Simulation summary

perovskite rubidium calcium hydride
functional: G0W0@r2SCAN, before the exciton
calculated band gap by G0W0, before the exciton: 6.20 eV